DFT results

DFT (r2SCAN) run on low-density amorphous structure of InGaZnO4 at 5.53 grams per cubic centimetre, O atom (bonded to 4 In; 3.09 Å from the defect) at an O vacancy holding one H (charge -1; as H on metal; the missing O was bonded to 2 In and 1 Ga; nearest metals Ga at 2.0 Å, In at 2.6 Å, In at 2.9 Å, Ga at 2.9 Å and Zn at 3.3 Å) (remark: not checked against measurements; a learned potential made the glass; metals trap two of the electrons, and in HSE06 such forms are almost never as stable as charge +1; without the cell's charged background, about 0.2 eV higher per unit of positive charge; with the core hole its sign may differ) finished: initial-state O 1s core-level binding energy shift relative to the O average in the defect-free film = -0.18 eV, O 1s binding energy shift without final-state effects, relative to the same atom in the absence of the defect = 0.04 eV